Simulation summary

Al4CN2O (space group #121) by DD-r2SCANH -> theoretical widest gap near the Fermi level 3.855 eV, theoretical gap between filled and empty levels 3.855 eV
Sn3As2Se6 (space group #147), neutral Vac_Se, 33-atom simulation cell, with respect to the elemental phases by PET-OMat-S (machine-learned potential) -> formation energy 1.02 eV
CoCuAl (space group #216), Pt_Cu, 1-in-8 replacement by r2SCAN meta-GGA -> density of states within about 0.4 eV of the Fermi level 0.442 states/eV per atom, spin polarisation near the Fermi level -14.00 %, net spin moment of the cell 13.76 μB, largest spin moment on one atom 1.819 μB
Sr2MnO3Cl (space group P4/nmm), (100) surface, 5.8 Å film by DFT-LDA (remark: doubtful: it includes the strain energy of another functional's geometry) -> surface energy 1.18 J/m²